Calculated properties

* low-density a-InGaZnO4 (ρ = 5.24 g/cm³), In atom (bonded to 5 O; to 4 O without the defect; 2.88 Å from the defect) at interstitial H (charge -1; as a hydroxyl; nearest metals Ga at 2.6 Å, In at 2.7 Å, In at 2.7 Å, In at 2.9 Å and Zn at 3.0 Å): r²SCAN (remark: such values missed their lab check, which had only other elements; a learned potential made the glass; metals trap two of the electrons, and in HSE06 such forms are almost never as stable as charge +1; includes a lasting rearrangement of the glass; the sign means little, as η is near 1) ¹¹⁵In quadrupolar coupling constant C_Q 243 MHz, asymmetry parameter η of the electric field gradient tensor 0.99